Calculated properties

According to transition-state theory on optB88-vdW//r²SCAN+rVV10, the reaction HfCp(NMe2)3 → Hf(C5H5)(NMe2)2* + NMe2* (HfCp(NMe2)3 = (cyclopentadienyl)tris(dimethylamido)hafnium) at a full inhibitor layer of butyl(dimethylamino)dimethylsilane (bound by SiMe2(nBu)(NMe2) → SiC8H20N* + ½ H2; 1.9 per nm²) on bare Ru(0001) (1.57 nm² cell, gas at 10 Pa) (remark: not checked against measurements; the inhibitors move aside, over an unknown barrier; with estimated vibrations) has a common logarithm of the forward reaction rate coefficient (per second, from the adsorbed state) at 250 °C of -15.7. According to transition-state theory on ωB97M-V//r²SCAN+rVV10, the reaction HfCl4 → HfCl3* + Cl* at a full inhibitor layer of dichlorodimethylsilane (bound by SiMe2Cl2 + H* → SiC2H6Cl* + HCl; 3.3 per nm²), less one molecule per cell, on amorphous HfO2 with 6.7 OH/nm² (1.19 nm² supercell, gas pressure 10 Pa) (remark: not checked against measurements; an unconfirmed saddle; one patch of a glass that a learned potential made; with estimated vibrations) has a common logarithm of the forward reaction rate coefficient (per second, from the adsorbed state) at 250 °C of 1.4. According to transition-state theory on ωB97M-V//r²SCAN+rVV10, the reaction N-H* + HfCp(NMe2)3 → N-Hf(NMe2)3* + CpH (HfCp(NMe2)3 = (cyclopentadienyl)tris(dimethylamido)hafnium) on amorphous Si3N4 with 4.3 NH2 and 4.3 NH per 100 Å² of surface (1.16 nm² supercell, gas pressure 10 Pa) (remark: r2SCAN+rVV10 missed its lab check on sticking probabilities; a lower, reacted state exists; crowded by its periodic images; its edge-sharing tetrahedra may be unusually reactive; one patch of a glass that a learned potential made; the slab has a lower form; with estimated vibrations) has a common logarithm of the forward reaction rate coefficient (per second, from the adsorbed state) at 250 °C of -3.6. According to transition-state theory on rev-vdW-DF2//r²SCAN+rVV10, the reaction [C2F3O2]* + HfCp(NMe2)3 → NMe2* + [C2F3O2]Hf(C5H5)(NMe2)2 (HfCp(NMe2)3 = (cyclopentadienyl)tris(dimethylamido)hafnium) at a full inhibitor layer of CF3COOH (bound by CF3COOH + OH* → C2O2F3* + H2O; 3.4 per nm²), less one molecule per cell, on amorphous SiO2 with 4.1 OH per nm² (1.45 nm² cell, gas at 10 Pa) (remark: not checked against measurements; one patch of a glass that a learned potential made; the slab has a lower form; with estimated vibrations) has a common logarithm of the forward reaction rate coefficient (per second, from the adsorbed state) at 250 °C of -4.0. According to transition-state theory on rev-vdW-DF2//r²SCAN+rVV10, the reaction Ru(dmpd)2 → C14H21Ru* + H* (by C-H scission; Ru(dmpd)2 = bis(2,4-dimethylpentadienyl)ruthenium) at a full inhibitor layer of butanethiol (bound by BuSH → C4H9S* + ½ H2; 6.1 per nm²) on bare Cu(111) slab (1.48 nm² supercell, gas pressure 10 Pa) (remark: not checked against measurements; a surface atom is drawn up, over an unknown barrier; from a constrained structure, not a true saddle; with estimated vibrations) has a common logarithm of the forward reaction rate coefficient (per second, from the adsorbed state) at 250 °C of -32.1. According to transition-state theory on optB88-vdW//r²SCAN+rVV10, the reaction RuO4 → RuO3* + O* at a full inhibitor layer of 1-hexyne (bound by BuCCH → C6H9* + ½ H2; 5.6 per nm²), less one molecule per cell, on TiN(100) (clean surface) (1.78 nm² supercell, gas pressure 10 Pa) (remark: not checked against measurements; a surface atom is drawn up, over an unknown barrier; from a constrained structure, not a true saddle; its electronic state is in doubt; the adsorbed precursor is ionized, so this holds only at about one per cell; the inhibitors move aside, over an unknown barrier; the top may be a constrained point on the way into the layer; the top of the way in, as none of the reaction's own was located; with estimated vibrations) has a common logarithm of the forward reaction rate coefficient (per second, from the adsorbed state) at 250 °C of 8.4. According to transition-state theory on rev-vdW-DF2//r²SCAN+rVV10, the reaction MoO2Cl2 → MoO2Cl* + Cl* at a full inhibitor layer of pinacolborane (bound by HBpin → BC6H12O2* + ½ H2; 2.6 per nm²) on bare Mo(110) slab (1.54 nm² supercell, gas pressure 10 Pa) (remark: not checked against measurements; from a constrained structure, not a true saddle; its electronic state is in doubt; the adsorbed precursor is ionized, so this holds only at about one per cell; the top may be a constrained point on the way into the layer; with estimated vibrations) has a common logarithm of the forward reaction rate coefficient (per second, from the adsorbed state) at 400 °C of 0.7. At the transition-state theory on HSE06-D3(BJ)//r²SCAN+rVV10 level, the reaction O-H* + HfCp(NMe2)3 → O-Hf(NMe2)3* + CpH (HfCp(NMe2)3 = (cyclopentadienyl)tris(dimethylamido)hafnium) on (0001) facet of hexagonal La2O3 bearing 10.0 hydroxyl (OH) groups per square nanometer (1.20 nm² supercell, gas pressure 10 Pa) (remark: r2SCAN+rVV10 missed its lab check on sticking probabilities; a lower path may exist; includes a rearrangement of the surface; other bonds change too; the slab has a lower form; the surface has many forms, and lower ones may exist; with estimated vibrations) shows a common logarithm of the forward reaction rate coefficient (per second, from the adsorbed state) at 250 °C of 6.6. According to transition-state theory on ωB97M-V//r²SCAN+rVV10, the reaction Ru(cymene)(chd·H)* + H2 → Ru(chd·H)(H2)* + cymene (with further changes of bonds) on Si(100)-(2×1), with one H on each dimer atom, carrying the product of Si-H* + Ru(cymene)(chd) → Si-Ru(cymene)(chd·H)* (1.18 nm² supercell, gas pressure 10 Pa) (remark: not checked against measurements; a lower path may exist; the precursor's own reaction is doubtful; with estimated vibrations) has a common logarithm of the forward reaction rate coefficient (per second, from the adsorbed state) at 250 °C of -2.2. According to transition-state theory on rev-vdW-DF2//r²SCAN+rVV10, the reaction [C2H5O]* + Ru(tmm)(CO)3 → [C2H5O]Ru(tmm)(CO)2* + CO (Ru(tmm)(CO)3 = tricarbonyl(trimethylenemethane)ruthenium) at a full inhibitor layer of ethanol (bound by EtOH + OH* → C2H5O* + H2O; 3.4 per nm²), less one molecule per cell, on Mo native oxide, modeled as a-MoO3 with 4.1 OH/nm² (1.46 nm² supercell, gas pressure 10 Pa) (remark: not checked against measurements; from a constrained structure, not a true saddle; one patch of a glass that a learned potential made; with estimated vibrations) has a common logarithm of the forward reaction rate coefficient (per second, from the adsorbed state) at 250 °C of -4.6. At the transition-state theory on optB88-vdW//r²SCAN+rVV10 level, the reaction SiH3(NiPr2) → SiH3* + NiPr2* (SiH3(NiPr2) = (diisopropylamino)silane) at a full inhibitor layer of aniline (bound by aniline → C6H6N* + ½ H2; 2.7 per nm²) on bare W(110) (1.48 nm² cell, gas at 10 Pa) (remark: not checked against measurements; from a constrained structure, not a true saddle; the inhibitors move aside, over an unknown barrier; with estimated vibrations) shows a common logarithm of the forward reaction rate coefficient (per second, from the adsorbed state) at 250 °C of -18.4. According to transition-state theory on rev-vdW-DF2//r²SCAN+rVV10, the reaction O-H* + Mo(cht)(CO)3 → O-Mo(CO)3(cht·H)* (Mo(cht)(CO)3 = tricarbonyl(cycloheptatriene)molybdenum) on w-CoO(0001) with a bridging OH density of 5.7 × 10¹⁴ cm⁻² (Co native oxide model) (1.40 nm² supercell, gas pressure 10 Pa) (remark: this method missed its lab check on sticking probabilities; includes a rearrangement of the surface; the adsorbed molecule has a nearly broken bond; this method nearly closes the oxide's gap; with estimated vibrations) has a common logarithm of the forward reaction rate coefficient (per second, from the adsorbed state) at 250 °C of -0.8. According to transition-state theory on HSE06-D3(BJ)//r²SCAN+rVV10, the reaction O-[C10H23Si]* + MoO2Cl2 → O-MoOCl2(O[C10H23Si])* at a full inhibitor layer of (dimethylamino)dimethyl(octyl)silane (bound by SiMe2(nOct)(NMe2) + H* → SiC10H23* + C2H7N; 2.7 per nm²), less one molecule per cell, on amorphous Al2O3 with 7.2 OH/nm² (1.11 nm² supercell, gas pressure 10 Pa) (remark: not checked against measurements; one patch of a glass that a learned potential made; the slab has a lower form; with estimated vibrations) has a common logarithm of the forward reaction rate coefficient (per second, from the adsorbed state) at 400 °C of 3.0. At the transition-state theory on HSE06-D3(BJ)//r²SCAN+rVV10 level, the reaction PH2(tBu) → PH2* + tBu* (PH2(tBu) = (tert-butyl)phosphine) on clean p(2×2)-reconstructed Ge(100) surface with asymmetric dimers (1.28 nm² supercell, gas pressure 10 Pa) (remark: r2SCAN+rVV10 missed its lab check on sticking probabilities; a higher saddle may lie on the way; a lower path may exist; a structure isn't fully relaxed; an approximate top, which may be no true saddle; with estimated vibrations) shows a common logarithm of the forward reaction rate coefficient (per second, from the adsorbed state) at 250 °C of -8.0.